First-principles data

* α-cristobalite SiO2(101) with 4.9 single silanols per nm², reaction O-SiMe2(NMe2)* + H → O-SiMe2* + HNMe2 (ligand's removal by a hydrogen atom; following O-H* + SiMe2(NMe2)2 → O-SiMe2(NMe2)* + HNMe2; the grafted Si is bonded to one O of the surface), 1.63 nm² cell: HSE06-D3(BJ)//r2SCAN+rVV10 (remark: not checked against measurements) adsorption energy before reaction (negative if bound) -0.04 eV, energy of the separated products relative to the separated reactants 0.36 eV